DFT results

| Compound | Symmetry | Case | Theory | Remark | Result |
|---|---|---|---|---|---|
| MoBr$_4$ + CH$_3$OH → Mo(CH$_3$O)Br$_3$ + HBr (gas-phase protonolysis) | - | - | transition-state theory with Eckart tunneling on ωB97M-V//ωB97X-D3(BJ) | this method missed its lab check on rates | base-10 logarithm of the high-pressure-limit probability of reaction per collision at 100 °C -5.9; base-10 logarithm of the high-pressure-limit probability of reaction per collision at 200 °C -5.6; base-10 logarithm of the high-pressure-limit probability of reaction per collision at 300 °C -5.3; base-10 logarithm of the high-pressure-limit probability of reaction per collision at 400 °C -5.2 |
| diamond (carbon) | - | substitutional Ag impurity (Ag$_{\mathrm{C}}$), spin magnetic moments of 1 and 2 μB in charge states +2 and +1, respectively | HSE06 + one-dimensional multiphonon theory | the spin is unsure; the carrier changes its orbital on the way; from an extrapolated curve; such values missed their lab check badly, and real capture can be far faster | direct multiphonon hole capture cross-section at room temperature, charge state +1 7.6e-19 cm²; direct multiphonon hole capture cross-section at 150 K, charge state +1 5.3e-20 cm²; direct multiphonon hole capture cross-section at 450 K, charge state +1 2.8e-18 cm²; nonradiative hole capture coefficient at room temperature, direct multiphonon emission, for a centre initially in charge state +1 1.1e-11 cm³/s; apparent activation energy E$_σ$ for hole capture at charge +1, from the cross-section near 300 K 0.09 eV |
| bare C54-TiSi2(001) | - | recoil ejection of Ti from the surface, kick along the outward normal to Ti, 2 Ti-Ti and 8 Ti-Si bonds to the surface, 0.07 Å below the highest atom, 1.57 nm² cell at 0 K | RPBE on r²SCAN geometries | not checked against measurements; the free atom's calculated spin isn't the real one's | neutral Ti removal energy at frozen geometry 6.51 eV |
| a-InGaZnO (In:Ga:Zn = 2:1:1) | - | O atom (bonded to 2 In, 1 Ga and 1 Zn; 3.39 Å from the defect) at an O vacancy with one H 2.3 Å away (charge -1; as H on metal; the missing O was bonded to 1 In and 2 Ga; the metals nearest to the vacant site are Ga at 1.7 Å, In at 1.7 Å, Ga at 2.2 Å, Zn at 3.2 Å and In at 3.2 Å) | r²SCAN | not checked against measurements; a learned potential made the glass; it may ionize in a larger cell; metals trap two of the electrons, and in HSE06 such forms are almost never as stable as charge +1; without the cell's charged background, about 0.2 eV higher per unit of positive charge; with the core hole its sign may differ | initial-state oxygen 1s core-electron binding energy minus its mean value in the film without defects -0.27 eV; ΔE$_B$(O 1s, initial state) with respect to the same site in the defect-free cell -0.17 eV |
| Ge(100)-(2×1), with one OH and one H on each dimer, and every OH on the same side of the row | - | C atom (in C9H17N2Zr; bonded to 3 H and N; one of 4 alike) of the adsorbed product of the step O-H* + ZrCp(NMe2)3 → O-Zr(C5H5)(NMe2)2* + HNMe2, coverage 0.78 per nm² | HSE06 ΔSCF on r²SCAN+rVV10 geometries | its lab check passed, but had no case like this; the product may have lower forms | C 1s core-level binding energy (CLBE, from the surface's pre-adsorption vacuum level, aligned to one measured peak) 289.92 eV |
| ordered Hf$_{0.5}$Zr$_{0.5}$O$_2$ | Pc, no. 7 | substitutional Sc on the Hf site (Sc$_{\mathrm{Hf}}$), polar orthorhombic phase, Hf and Zr in alternate (001) planes, charge +1, spin 1, about C1 symmetry, nucleus: O with 2 Zr at 2.03 to 2.26 Å and 1 Hf at 2.12 Å, 2.57 Å from the atom with the most spin | HSE06 | a lower, rearranged state exists | ¹⁷O A-tensor eigenvalue of smallest magnitude 0.72 MHz; ¹⁷O principal hyperfine coupling constant (middle by magnitude) 0.99 MHz; oxygen-17 hyperfine interaction tensor eigenvalue farthest from zero -23.2 MHz; core-polarisation term of the isotropic ¹⁷O HFCC 6.79 MHz |
| monoclinic hafnium(IV) oxide | P2$_1$/c, no. 14 | pair made of substitutional Y on the Hf site and Cu in an interstitial position (Y$_{\mathrm{Hf}}$–Cu$_{\mathrm{i}}$), +1 charge state, S = 1/2, symmetry close to C1 | HSE06 | - | net unpaired spin on all copper atoms combined 0.64 electrons; net unpaired spin on all hafnium atoms combined -0.01 electrons; net unpaired spin on all oxygen atoms combined 0.38 electrons; net unpaired spin on all yttrium atoms combined 0.00 electrons |
| clean anatase TiO$_2$(101) surface | - | ordered monolayer of the carboxylic acid C13H23F3O2 (R-COOH → RCOO* + H*, R = 12,12,12-trifluorododecyl, H* on a surface anion), 3.45 molecules/nm², 2 per cell | rev-vdW-DF2 | this kind of calculation missed its lab check; such changes were mostly too negative | surface-dipole contribution to the work function change on coating (vacuum-level step, no band bending) -0.36 eV |